Relaxed structures from a DFT study of these cases:
- an In dangling bond (backed by two P and one O) with Si in place of the In near the interface of Al2O3 on In-terminated InP(001)
- an In dangling bond (backed by two P and one O) near the interface of Al2O3 on In-terminated InP(001)

They can include metastable forms and reference structures, such as a clean host or a free molecule. Learned potentials proposed many of the starting structures, and made any amorphous part.

A periodic cell (Al58HIn55O98P48Si), relaxed in r2SCAN:
261
Lattice="11.8136 0 0 0 11.8136 0 0.3338 0.4991 31.6408" pbc="T T T"
In 6.305 5.598 0.02
O 7.929 10.889 0.095
In 8.992 3.099 0.172
In 11.393 6.596 0.262
In 0.32 11.724 0.282
In 6.102 0.087 0.436
In 2.977 9.094 1.026
In 8.806 9.232 0.971
P 4.432 4.474 1.433
P 1.568 1.71 1.645
P 10.35 4.706 1.647
P 7.458 1.802 1.734
P 7.261 7.438 1.755
P 1.413 7.409 1.884
P 4.601 10.653 2.036
P 10.56 10.663 2.015
In 0.096 3.203 3.095
In 5.912 3.329 3.143
In 3.196 5.949 3.12
In 8.853 6.089 3.239
In 2.99 0.386 3.299
In 8.958 0.351 3.278
In 5.996 8.982 3.386
In 0.112 9.06 3.412
P 1.588 4.622 4.646
P 4.557 1.786 4.72
P 10.434 1.827 4.725
P 10.367 7.554 4.739
P 7.508 10.574 4.71
P 7.421 4.645 4.757
P 4.418 7.563 4.753
P 1.606 10.606 4.776
In 5.993 0.237 6.173
In 11.873 0.273 6.179
In 3.024 3.189 6.197
In 8.929 3.216 6.232
In 0.111 6.097 6.153
In 5.962 6.142 6.216
In 8.948 9.093 6.214
In 3.035 9.104 6.25
P 1.551 1.718 7.683
P 7.458 1.707 7.686
P 4.488 4.664 7.691
P 10.432 4.678 7.689
P 1.533 7.609 7.674
P 7.446 7.632 7.683
P 4.525 10.589 7.692
P 10.418 10.588 7.67
In 8.947 6.164 9.144
In 11.875 9.095 9.146
In 3.025 0.241 9.158
In 8.938 0.234 9.159
In 5.978 3.194 9.153
In 11.889 3.187 9.166
In 3.019 6.144 9.152
In 5.981 9.104 9.172
P 4.496 1.728 10.636
P 10.417 1.704 10.646
P 1.529 4.695 10.639
P 7.464 4.687 10.618
P 4.508 7.601 10.636
P 10.415 7.623 10.649
P 1.523 10.583 10.627
P 7.464 10.573 10.646
In 6.003 0.272 12.099
In 3.007 3.216 12.087
In 8.949 3.22 12.086
In 6.004 6.148 12.132
In 2.982 9.064 12.057
In 8.927 9.084 12.117
In 11.873 0.225 12.152
In 11.876 6.147 12.151
P 4.48 10.547 13.466
P 1.515 1.785 13.583
P 7.476 1.776 13.566
P 4.498 4.662 13.581
P 10.41 4.651 13.632
P 1.53 7.647 13.626
P 7.508 7.59 13.64
P 10.362 10.556 13.622
In 3.046 0.249 14.897
In 3.015 6.124 15.044
In 6 9.174 14.961
In 8.926 0.303 15.065
In 5.954 3.183 15.07
In 11.778 9.034 15.122
In 11.851 3.193 15.171
In 8.962 6.081 15.171
P 4.641 1.477 16.446
P 4.618 7.591 16.44
P 1.426 10.746 16.367
P 7.288 10.772 16.464
P 7.437 4.578 16.641
P 1.571 4.705 16.588
P 10.413 1.651 16.661
P 10.499 7.453 16.745
In 2.977 9.122 17.451
In 8.821 9.124 17.543
In 3.037 2.932 17.648
In 6.326 6.435 17.962
In 0.332 0.423 18.181
In 8.843 2.989 18.169
O 1.488 7.957 18.359
In 6.034 0.35 18.451
In 0.479 6.163 18.458
O 7.294 8.114 18.602
O 1.496 2.03 18.783
O 7.765 1.403 19.143
O 4.415 3.317 19.154
H 9.603 4.058 19.297
O 2.651 10.154 19.308
O 8.597 10.248 19.362
O 3.329 5.985 19.672
Al 1.287 9.003 19.743
O 4.291 0.679 19.752
O 5.603 10.244 19.806
O 0.665 4.594 19.912
Al 7.113 9.3 19.917
Al 4.557 4.824 19.994
O 6.032 5.828 19.966
O 11.389 9.342 19.987
O 11.516 11.788 20.108
Al 1.083 2.916 20.238
Al 10.072 10.661 20.325
Al 3.948 10.844 20.321
O 11.695 6.947 20.63
Al 4.341 2.23 20.736
Al 7.926 1.418 20.952
O 11.37 2.469 21.009
O 6.212 2.175 21.117
Al 3.035 6.803 21.147
O 2.225 8.327 21.101
O 2.554 2.926 21.23
O 9.491 0.453 21.338
Al 0.395 5.493 21.398
O 7.116 8.237 21.384
Al 6.153 6.718 21.537
Al 10.926 8.338 21.497
O 4.709 4.015 21.585
O 9.532 9.553 21.613
O 8.489 3.06 21.698
Al 11.332 0.798 21.799
O 3.143 10.642 21.989
Al 10.214 3.258 22.136
Al 6.646 3.675 22.117
O 2.061 5.643 22.14
O 4.49 6.905 22.142
O 7.259 11.949 22.13
O 4.229 1.17 22.334
O 10.875 4.888 22.406
O 1.194 0.901 22.552
Al 3.017 4.068 22.592
O 6.869 5.439 22.55
O 9.818 7.387 22.634
Al 2.115 9.251 22.63
Al 8.426 8.57 22.678
O 0.295 9.06 22.68
Al 5.905 1.066 22.797
Al 8.902 11.517 23.01
Al 2.811 12.132 22.986
O 10.797 11.473 23.227
O 10.923 2.301 23.455
O 6.437 2.675 23.565
Al 10.189 6.021 23.653
O 1.559 3.72 23.772
O 2.832 8.095 23.795
O 4.092 4.738 23.878
O 8.492 9.983 23.861
Al 0.983 2.034 23.962
Al 3.765 6.555 23.977
O 7.559 7.702 24.019
Al 11.721 10.222 23.985
O 8.752 1.114 24.158
Al 7.166 6.015 24.247
O 1.736 10.328 24.246
O 8.873 5.187 24.449
O 2.739 1.225 24.533
O 6.078 0.43 24.571
O 11.659 6.356 24.611
Al 7.247 1.742 24.797
Al 1.123 5.097 24.879
O 5.261 6.839 24.865
Al 10.225 1.637 25.092
Al 2.35 8.969 25.262
Al 8.121 8.953 25.288
O 12.013 1.439 25.431
Al 4.98 4.545 25.392
O 6.72 4.763 25.422
O 2.557 5.946 25.403
O 10.948 9.572 25.427
O 6.309 9.558 25.575
O 9.394 7.589 25.758
Al 8.443 4.13 25.903
Al 11.312 7.768 25.887
Al 3.663 1.377 26.036
O 10.139 3.308 25.99
Al 6.034 11.234 26.038
O 4.585 2.942 26.122
Al 5.355 8.162 26.058
O 7.746 2.499 26.248
O 1.195 8.312 26.397
O 3.68 8.744 26.375
O 9.695 0.481 26.491
O 0.979 4.277 26.464
O 4.524 11.795 26.73
O 8.534 9.729 26.893
Al 10.213 10.527 26.893
Al 0.717 0.981 27.007
O 4.46 5.312 27.017
Al 11.347 3.604 27.243
Al 2.573 5.081 27.155
Al 9.281 6.647 27.244
O 11.049 6.558 27.227
O 2.366 1.41 27.289
O 6.516 7.458 27.252
O 12.011 11.192 27.276
O 8.614 5.044 27.444
O 6.897 12.069 27.391
Al 8.374 1.283 27.576
Al 2.553 8.073 27.762
Al 4.796 3.621 27.888
O 11.567 2.025 28.124
O 1.872 6.41 28.139
Al 7.59 8.862 28.24
O 3.044 3.749 28.329
Al 5.52 6.313 28.277
O 10.762 9.438 28.418
O 4.111 7.528 28.546
Al 5.368 12.108 28.531
O 4.885 2.042 28.625
O 6.137 4.608 28.637
Al 12.025 6.158 28.602
O 6.011 9.697 28.604
O 8.557 2.66 28.745
O 8.793 7.487 28.655
O 11.586 4.453 28.828
Al 0.369 10.36 28.796
Al 3.089 1.866 28.885
Al 7.866 4.237 28.914
O 1.953 9.51 28.874
O 9.186 12.088 29.004
O 3.659 11.913 29.323
Al 10.611 1.18 29.431
Al 5.133 8.543 29.573
Al 9.937 8.442 29.666
O 8.393 9.541 29.753
O 6.091 7.084 29.93
O 11.403 7.12 29.866
O 11.773 11.704 29.943
Al 2.98 10.49 29.994
Al 8.018 11.212 29.995
O 6.426 12.022 30.024
Al 0.443 3.373 30.067
O 1.832 2.189 30.159
O 8.094 4.814 30.612
O 10.852 2.433 30.724
O 4.142 9.365 30.72
O 1.379 4.403 31.158
Si 2.729 3.402 31.311
O 10.367 8.645 31.396
O 2.08 10.8 31.464

A periodic cell (Al58HIn55O98P48Si, charge +2), relaxed in HSE06:
261
Lattice="11.8136 0 0 0 11.8136 0 0.3338 0.4991 31.6408" pbc="T T T"
O 7.499 10.563 0.024
Si 2.092 3.005 0.204
In 8.967 3.044 0.245
In 11.416 6.377 0.284
In 0.083 11.534 0.3
In 5.933 11.816 0.387
In 8.535 8.941 0.648
In 2.876 9.066 0.933
P 4.056 4.176 1.164
P 1.319 1.541 1.737
P 7.351 1.675 1.66
P 10.256 4.623 1.729
P 7.049 7.192 1.717
P 1.341 7.383 1.831
P 10.259 10.43 1.876
P 4.462 10.591 2.03
In 5.696 3.043 3.053
In 2.898 5.788 3.056
In 8.789 0.171 3.228
In 11.684 3.092 3.224
In 8.688 5.965 3.247
In 5.827 8.845 3.323
In 11.711 8.955 3.337
In 2.857 0.212 3.368
P 7.177 4.483 4.635
P 4.263 7.359 4.631
P 10.237 1.631 4.714
P 4.384 1.656 4.733
P 1.424 4.489 4.669
P 10.209 7.439 4.703
P 7.346 10.415 4.662
P 1.396 10.463 4.734
In 11.73 0.147 6.204
In 2.896 3.096 6.234
In 8.724 3.084 6.171
In 5.815 6.01 6.173
In 11.755 6.006 6.161
In 2.879 8.935 6.164
In 8.809 8.981 6.2
In 5.867 11.902 6.163
P 10.256 4.544 7.619
P 1.402 7.494 7.643
P 7.306 7.504 7.627
P 4.369 10.432 7.614
P 1.418 1.605 7.662
P 7.312 1.581 7.656
P 4.37 4.568 7.683
P 10.277 10.466 7.658
In 5.869 3.095 9.149
In 11.754 3.098 9.137
In 2.906 6.059 9.15
In 8.824 6.06 9.115
In 5.861 8.998 9.134
In 11.768 9.001 9.137
In 2.918 11.937 9.126
In 8.822 11.955 9.153
P 4.389 1.62 10.596
P 10.31 1.615 10.619
P 1.413 4.599 10.6
P 7.362 4.591 10.595
P 4.406 7.515 10.614
P 10.306 7.519 10.606
P 1.427 10.487 10.601
P 7.346 10.473 10.605
In 5.919 0.195 12.08
In 2.919 3.135 12.055
In 8.869 3.148 12.077
In 5.924 6.077 12.116
In 11.794 6.079 12.13
In 2.91 9.001 12.053
In 8.843 9.008 12.085
In 11.798 11.971 12.13
P 7.402 1.699 13.542
P 4.423 4.583 13.542
P 4.409 10.488 13.46
P 1.448 1.71 13.558
P 10.341 4.586 13.606
P 7.436 7.525 13.612
P 1.46 7.577 13.6
P 10.29 10.485 13.579
In 5.957 9.132 14.947
In 2.997 12.022 14.901
In 8.881 0.244 15.039
In 5.902 3.133 15.049
In 2.976 6.073 15.015
In 11.813 3.153 15.142
In 8.912 6.032 15.147
In 11.735 9.002 15.095
P 4.611 1.434 16.444
P 4.579 7.549 16.412
P 1.374 10.711 16.364
P 7.259 10.724 16.455
P 10.374 1.615 16.619
P 7.38 4.551 16.617
P 1.549 4.652 16.563
P 10.46 7.417 16.709
In 2.947 9.092 17.421
In 8.803 9.092 17.539
In 3.051 2.92 17.661
In 6.307 6.436 17.952
In 8.812 2.963 18.123
In 0.317 0.457 18.156
In 0.461 6.147 18.401
O 1.483 7.924 18.36
In 6.05 0.334 18.452
O 7.275 8.104 18.608
O 1.502 2.037 18.793
O 7.763 1.393 19.155
O 4.431 3.317 19.163
H 9.601 4.021 19.239
O 2.698 10.118 19.282
O 8.64 10.21 19.362
O 3.418 6.011 19.669
Al 1.315 8.977 19.74
O 4.33 0.687 19.768
O 5.647 10.263 19.817
O 0.702 4.623 19.896
Al 7.141 9.297 19.922
Al 4.61 4.822 19.998
O 6.093 5.817 19.967
O 11.438 9.37 20.014
O 11.524 11.812 20.081
Al 1.126 2.945 20.244
Al 10.103 10.663 20.326
Al 3.974 10.846 20.302
O 11.741 6.987 20.647
Al 4.375 2.239 20.749
Al 7.968 1.437 20.964
O 11.424 2.489 21.04
O 6.255 2.195 21.145
Al 3.107 6.829 21.131
O 2.279 8.343 21.098
O 2.599 2.968 21.239
O 9.53 0.471 21.35
Al 0.466 5.533 21.377
O 7.175 8.251 21.406
Al 6.218 6.727 21.52
Al 10.979 8.371 21.517
O 4.769 4.037 21.594
O 9.583 9.58 21.64
O 8.547 3.084 21.701
Al 11.384 0.804 21.766
O 3.171 10.69 21.966
Al 6.711 3.703 22.112
O 2.128 5.679 22.128
O 4.562 6.956 22.137
Al 10.271 3.288 22.152
O 7.32 12.009 22.196
O 4.272 1.207 22.367
O 10.956 4.919 22.398
O 6.96 5.471 22.548
O 1.23 0.947 22.572
Al 3.086 4.116 22.593
Al 2.168 9.296 22.598
O 9.871 7.422 22.668
Al 8.48 8.607 22.706
O 0.354 9.1 22.696
Al 5.954 1.136 22.813
Al 8.961 11.565 23.038
Al 2.845 12.165 23.008
O 10.854 11.528 23.233
O 10.969 2.39 23.516
O 6.524 2.735 23.581
Al 10.315 6.053 23.642
O 1.639 3.772 23.796
O 2.901 8.163 23.777
O 4.166 4.833 23.856
Al 3.842 6.639 23.929
O 8.558 10.019 23.895
Al 1.017 2.098 23.965
Al 11.794 10.284 23.973
O 7.616 7.745 24.081
O 8.828 1.139 24.236
Al 7.365 6.024 24.212
O 1.814 10.412 24.212
O 9.009 5.21 24.458
O 6.112 0.523 24.607
O 2.782 1.294 24.555
O 11.764 6.411 24.611
Al 7.318 1.804 24.815
Al 1.224 5.152 24.886
O 5.27 6.877 24.942
Al 10.302 1.708 25.136
Al 2.438 9.063 25.222
Al 8.211 9.007 25.333
Al 5.062 4.79 25.381
O 6.831 4.859 25.433
O 2.659 6 25.413
O 11.05 9.639 25.438
O 0.271 1.536 25.479
O 6.389 9.659 25.664
O 9.506 7.635 25.783
Al 8.541 4.169 25.919
Al 11.428 7.834 25.873
Al 3.693 1.566 26.035
O 4.616 3.143 26.131
O 10.227 3.363 26.052
Al 5.437 8.237 26.079
Al 6.041 11.341 26.053
O 7.812 2.55 26.293
O 3.777 8.912 26.331
O 1.309 8.399 26.375
O 1.067 4.396 26.505
O 9.793 0.54 26.578
O 4.564 11.994 26.784
O 8.675 9.757 26.95
Al 10.342 10.57 26.912
Al 0.786 1.103 27.059
Al 2.678 5.227 27.138
O 4.574 5.489 27.07
O 11.2 6.614 27.222
Al 9.441 6.659 27.237
O 2.421 1.617 27.339
Al 11.448 3.706 27.283
O 6.656 7.597 27.307
O 0.289 11.301 27.287
O 6.911 12.143 27.415
O 8.75 5.069 27.463
Al 8.432 1.276 27.593
Al 2.675 8.253 27.735
Al 4.885 3.809 27.853
O 2.052 6.57 28.143
O 11.687 2.155 28.232
Al 5.643 6.44 28.282
Al 7.857 8.821 28.303
O 3.141 3.945 28.363
O 10.943 9.457 28.429
Al 5.37 0.579 28.506
O 4.291 7.793 28.479
O 6.288 4.705 28.604
Al 0.401 6.259 28.575
O 4.951 2.285 28.683
O 8.993 7.447 28.693
O 8.85 2.68 28.75
O 2.068 9.69 28.833
Al 0.454 10.496 28.809
Al 3.166 2.126 28.906
Al 8 4.233 28.897
O 11.751 4.569 28.88
O 6.464 9.776 28.976
O 9.068 12.089 29.086
Al 10.445 1.353 29.398
O 3.665 12.154 29.36
Al 5.285 8.661 29.643
Al 10.182 8.401 29.685
O 8.721 9.513 29.841
O 11.664 7.191 29.883
Al 7.777 11.045 29.861
O 11.727 11.854 29.91
O 6.079 7.093 29.983
Al 3.048 10.67 29.969
O 6.363 12.208 29.98
Al 0.48 3.455 30.125
O 2.182 2.585 30.409
O 8.076 4.712 30.64
O 4.216 9.539 30.688
O 10.885 2.518 30.761
O 1.219 4.524 31.428
O 2.036 10.851 31.401
O 10.366 8.361 31.478
In 6.543 5.916 31.582

A periodic cell (Al58HIn55O98P48Si, charge +1, net moment 1 μB), relaxed in HSE06:
261
Lattice="11.8136 0 0 0 11.8136 0 0.3338 0.4991 31.6408" pbc="T T T"
In 6.274 5.581 -0.001
O 7.891 10.835 0.099
In 8.981 3.095 0.168
In 11.357 6.582 0.265
In 0.21 11.56 0.343
In 6.1 0.044 0.458
In 8.723 9.157 0.941
In 2.964 9.064 0.992
P 4.375 4.412 1.37
P 1.427 1.59 1.705
P 7.451 1.775 1.72
P 10.317 4.697 1.656
P 7.204 7.371 1.773
P 1.389 7.399 1.864
P 4.577 10.613 2.031
P 10.468 10.561 2.058
In 11.827 3.207 3.145
In 5.869 3.263 3.111
In 3.119 5.896 3.084
In 2.994 0.318 3.328
In 8.907 0.317 3.292
In 8.816 6.052 3.257
In 5.954 8.94 3.397
In 0.084 8.999 3.436
P 1.554 4.587 4.647
P 4.525 1.757 4.717
P 10.393 1.778 4.729
P 7.361 4.597 4.728
P 4.374 7.492 4.716
P 10.331 7.509 4.75
P 7.467 10.531 4.711
P 1.567 10.569 4.771
In 5.961 0.199 6.18
In 11.847 0.238 6.195
In 2.996 3.158 6.206
In 8.877 3.181 6.224
In 0.074 6.061 6.171
In 5.925 6.1 6.21
In 3.004 9.048 6.232
In 8.916 9.06 6.221
P 1.525 1.687 7.678
P 7.425 1.671 7.678
P 4.459 4.632 7.687
P 10.39 4.634 7.675
P 1.505 7.574 7.667
P 7.411 7.592 7.667
P 4.489 10.54 7.67
P 10.388 10.554 7.665
In 8.916 6.131 9.139
In 11.852 9.067 9.145
In 3.002 0.203 9.15
In 8.912 0.205 9.159
In 5.952 3.164 9.154
In 11.858 3.158 9.164
In 2.995 6.116 9.155
In 5.955 9.071 9.164
P 4.471 1.694 10.619
P 10.393 1.676 10.637
P 1.504 4.664 10.626
P 7.44 4.657 10.61
P 4.485 7.575 10.628
P 10.389 7.592 10.631
P 7.437 10.543 10.63
P 1.503 10.553 10.617
In 5.982 0.246 12.089
In 11.858 0.203 12.143
In 2.988 3.186 12.077
In 8.929 3.194 12.082
In 5.985 6.124 12.126
In 11.858 6.127 12.139
In 2.967 9.044 12.056
In 8.907 9.058 12.105
P 4.463 10.531 13.461
P 7.456 1.749 13.553
P 1.502 1.758 13.573
P 4.481 4.634 13.563
P 10.394 4.633 13.613
P 1.514 7.623 13.613
P 7.489 7.569 13.626
P 10.347 10.533 13.599
In 3.036 12.047 14.902
In 8.911 0.275 15.045
In 3.007 6.102 15.028
In 5.987 9.157 14.951
In 5.942 3.164 15.059
In 11.843 3.184 15.149
In 11.77 9.026 15.106
In 8.954 6.066 15.154
P 4.634 1.466 16.446
P 4.605 7.574 16.421
P 1.413 10.733 16.366
P 7.279 10.752 16.453
P 10.396 1.643 16.624
P 7.424 4.572 16.621
P 1.567 4.684 16.573
P 10.491 7.444 16.718
In 2.962 9.1 17.435
In 8.807 9.101 17.524
In 3.039 2.925 17.654
In 6.315 6.427 17.952
In 8.822 2.967 18.139
In 0.314 0.449 18.15
In 6.039 0.339 18.448
In 0.48 6.153 18.436
O 1.486 7.939 18.359
O 7.283 8.102 18.587
O 1.49 2.034 18.78
O 7.753 1.397 19.144
O 4.408 3.312 19.161
H 9.591 4.015 19.276
O 2.689 10.12 19.296
O 8.621 10.215 19.343
O 3.343 5.982 19.678
Al 1.31 8.988 19.742
O 4.312 0.674 19.759
O 5.632 10.253 19.805
O 0.662 4.596 19.903
Al 7.128 9.287 19.904
Al 4.562 4.816 20.001
O 6.036 5.82 19.956
O 11.427 9.353 20.008
O 11.504 11.796 20.068
Al 1.095 2.922 20.238
Al 10.085 10.646 20.313
Al 3.967 10.837 20.313
O 11.706 6.95 20.626
Al 4.352 2.228 20.742
Al 7.937 1.423 20.954
O 11.391 2.465 21.03
O 6.224 2.183 21.128
Al 3.049 6.799 21.148
O 2.244 8.324 21.104
O 2.564 2.932 21.233
O 9.501 0.447 21.332
Al 0.406 5.498 21.387
O 7.133 8.227 21.375
Al 6.167 6.711 21.523
Al 10.95 8.34 21.5
O 4.72 4.015 21.591
O 9.549 9.541 21.6
O 8.509 3.059 21.701
Al 11.352 0.78 21.764
O 3.148 10.656 21.978
Al 10.232 3.257 22.145
Al 6.667 3.677 22.117
O 2.069 5.644 22.138
O 4.508 6.905 22.138
O 7.282 11.978 22.159
O 4.246 1.176 22.347
O 10.892 4.892 22.403
O 6.892 5.443 22.545
O 1.201 0.911 22.559
Al 3.031 4.077 22.59
O 9.838 7.391 22.64
Al 2.133 9.261 22.62
Al 8.445 8.571 22.669
O 0.315 9.058 22.69
Al 5.921 1.088 22.807
Al 8.927 11.533 23.009
Al 2.821 12.141 22.988
O 10.823 11.481 23.205
O 10.933 2.342 23.494
O 6.468 2.688 23.571
Al 10.219 6.027 23.649
O 1.584 3.73 23.782
O 2.857 8.107 23.784
O 8.518 9.989 23.847
O 4.106 4.759 23.875
Al 0.98 2.054 23.957
Al 3.791 6.573 23.959
O 7.573 7.717 24.024
Al 11.744 10.235 23.972
O 8.79 1.108 24.188
Al 7.206 6.023 24.234
O 1.759 10.339 24.233
O 2.753 1.227 24.544
O 8.901 5.205 24.459
O 6.097 0.459 24.598
O 11.681 6.365 24.615
Al 7.283 1.755 24.794
Al 1.156 5.116 24.875
O 5.27 6.849 24.875
Al 10.245 1.678 25.119
Al 2.372 8.981 25.242
Al 8.145 8.979 25.278
Al 4.996 4.604 25.39
O 6.741 4.789 25.421
O 2.585 5.965 25.407
O 10.982 9.608 25.432
O 12.033 1.492 25.456
O 6.333 9.593 25.59
O 9.422 7.622 25.752
Al 8.461 4.157 25.913
Al 11.334 7.793 25.873
Al 3.686 1.419 26.031
O 10.161 3.339 26.03
Al 5.377 8.188 26.047
O 4.592 2.992 26.137
Al 6.058 11.269 26.065
O 7.776 2.521 26.244
O 1.22 8.338 26.388
O 3.702 8.781 26.358
O 9.733 0.527 26.538
O 1.011 4.316 26.474
O 4.559 11.861 26.767
O 8.564 9.762 26.882
Al 10.241 10.557 26.89
Al 0.749 1.028 27.019
O 4.481 5.353 27.027
Al 2.597 5.124 27.154
O 11.068 6.596 27.225
Al 9.302 6.681 27.232
O 2.395 1.46 27.304
Al 11.384 3.651 27.251
O 6.535 7.497 27.254
O 12.031 11.248 27.291
O 8.627 5.083 27.448
O 6.922 12.108 27.422
Al 8.396 1.325 27.589
Al 2.579 8.116 27.744
Al 4.816 3.673 27.881
O 1.901 6.455 28.14
O 11.651 2.09 28.189
Al 7.619 8.893 28.224
Al 5.537 6.356 28.271
O 3.072 3.802 28.355
O 10.791 9.478 28.423
O 4.133 7.578 28.531
Al 5.388 12.181 28.543
O 6.154 4.652 28.64
Al 12.054 6.214 28.59
O 8.817 7.516 28.646
O 6.06 9.727 28.627
O 4.913 2.116 28.673
O 8.586 2.705 28.744
O 11.626 4.508 28.833
Al 0.396 10.396 28.79
Al 3.125 1.929 28.879
Al 7.88 4.273 28.91
O 1.982 9.564 28.86
O 9.186 12.136 29.045
O 3.671 11.981 29.345
Al 10.622 1.211 29.434
Al 5.155 8.578 29.564
Al 9.959 8.469 29.652
O 8.428 9.568 29.738
O 6.079 7.103 29.941
O 11.442 7.16 29.869
Al 0.443 3.384 30.035
Al 3.001 10.539 29.985
Al 8.005 11.226 29.984
O 11.792 11.739 29.953
O 6.426 12.062 30.044
O 1.96 2.302 30.245
O 8.079 4.814 30.628
O 10.861 2.463 30.72
O 4.156 9.405 30.705
O 1.278 4.398 31.262
O 10.338 8.619 31.4
O 2.082 10.802 31.458
Si 2.503 3.344 31.559
